Computed values

Compound  Space group  Case  Functional  on-site spring constant k_min of gadolinium in the most compliant direction [eV/Å²]  on-site force constant of Gd along the intermediate principal axis [eV/Å²]  Largest eigenvalue of the on-site force-constant matrix of Gd [eV/Å²]
ZnInGaO₄ (indium gallium zinc oxide)  R3m, rhombohedral  Gd_In, modeled as ordered, uncharged defect  r2SCAN  9.1  18.1  18.1